HSE06 predicts that a dangling bond on a Ga atom bonded to three N, with F added, near the interface of Si3N4 on the polar orientations of Al0.25Ga0.75N (Al0.25Ga0.75N side of interface 1 with Si3N4 (Al0.25Ga0.75N(0001), metal polarity), distance 0.6 Å) (remark: one site in one model; the site was built around H, so may be tight; a lower structure may be missing; the passivant also bonds to other atoms; not checked against measurements) has a binding energy (positive if bound) relative to interstitial F 6.0 Å into the Al0.25Ga0.75N (Fermi level at mid-gap of Al0.25Ga0.75N) of 3.98 eV.